DFT results

Compound	Symmetry	System	Functional	Remark	Result
GeSiO4	Imm2	-	GLLB-SC	doubtful	hole effective mass (harmonic mean over directions) 2.593 mₑ
RbBiSe2	R-3m	-	PBE+D3(BJ)	doubtful	hole effective mass (harmonic mean over directions) 0.811 mₑ
yttrium orthoaluminate (YAlO₃)	Imma	-0.75% [100] uniaxial strain	r²SCAN	doubtful	hole effective mass (harmonic mean over directions) 0.997 mₑ
alpha-PbF2	Pnma	+1.2% biaxial strain in the (001) plane	vdW-DF-cx	-	hole effective mass (harmonic mean over directions) 1.681 mₑ; total energy per atom referenced to zero strain 1.264 meV/atom; direction-averaged in-plane stress σip (positive for tension) 1.028 GPa
cubic ScPb2TaO6	Fm-3m	-	PBE	doubtful	hole effective mass (harmonic mean over directions) 0.763 mₑ
ordered PbZr₀.₅Hf₀.₅O₃	Pmm2	+0.8% [001] uniaxial strain	PBE	doubtful	hole effective mass (harmonic mean over directions) 0.609 mₑ
Al4P3Sb	Cm	+2.4% shear strain between [010] and [001]	r²SCAN	-	hole effective mass (harmonic mean over directions) 0.301 mₑ; total energy per atom referenced to zero strain 2.005 meV/atom; shearing stress 1.189 GPa
YSeH	P-6m2	+1% biaxial strain in the (0001) plane	revPBE	-	hole effective mass (harmonic mean over directions) 0.224 mₑ; total energy per atom referenced to zero strain 1.640 meV/atom; direction-averaged in-plane stress σip (positive for tension) 1.882 GPa
HfO2	P42/nmc	-	PBE	doubtful	hole effective mass (harmonic mean over directions) 1.232 mₑ
ordered W₀.₅Mo₀.₅Se₀.₅TeS₀.₅	P3m1	-	rev-vdW-DF2	-	hole effective mass (harmonic mean over directions) 1.075 mₑ
YScTa₂O₈	P2	-	PBEsol	-	hole effective mass (harmonic mean over directions) 1.832 mₑ
tetragonal STO	-	under biaxial strain of -3% in the (001) plane, other dimensions fixed	LDA	doubtful	hole effective mass (harmonic mean over directions) 3.734 mₑ
AlB₅N₄P₂	Cm	-	rev-vdW-DF2	doubtful	hole effective mass (harmonic mean over directions) 0.452 mₑ
Ga2AlP2Sb	Cm	-	PBE	-	hole effective mass (harmonic mean over directions) 0.287 mₑ
GaAlP2	P3m1	-	PBE	-	hole effective mass (harmonic mean over directions) 0.315 mₑ
WMoO6	P21	-2.25% uniaxial strain along [010]	SCAN	-	hole effective mass (harmonic mean over directions) 1.638 mₑ